Task: estimate the r2SCAN+D3(BJ)-ATM result for a (10-10) slab of Y6PdBi2 (P-62m, No. 189) (14.5 Å thick).
Answer: surface energy per unit area 1.0 J m-2

Task: estimate the PBEsol result for a (10-11) slab of Mn3Ge (P6_3/mmc, No. 194) (9.0 Å thick) (remark: doubtful).
Answer: surface energy per unit area 2.5 J m-2

Task: estimate the HSE06 result for the (010) surface of Cd3SSeTe (Cc) (7.5 Å film).
Answer: surface energy per unit area 0.3 J m-2

Task: estimate the optB86b-vdW result for a (001) slab of Ti2TaSi6 (C222, No. 21) (6.5 Å thick) (remark: doubtful: it includes the strain energy of another functional's geometry).
Answer: surface energy per unit area 2.3 J m-2